| crystal | space group | functional | result |
|---|---|---|---|
| ThMnCoGe2 | I-4m2 | r2SCAN meta-GGA | largest atomic magnetic moment 3.48 μB; spontaneous magnetization 0.62 T; absolute spin polarisation at the Fermi level 6 %; energy of the lowest non-ferromagnetic order relative to the ferromagnetic state 43.1 meV per magnetic atom |
| NaLa2IrO6 | P21/c | r2SCAN meta-GGA | crystallographic density D_x 7.32 g/cm3; energy relative to competing phases -24 meV/atom; cohesive energy per atom 5.82 eV/atom |
| Li4SnS3 | R-3m | r2SCAN meta-GGA | magnetic moment per atom 0.0 μB/atom |
| Cu2CdCl4 | I-4 | r2SCAN+rVV10 | crystallographic density D_x 4.03 g/cm3; energy relative to competing phases 78 meV/atom; cohesive energy per atom 3.02 eV/atom |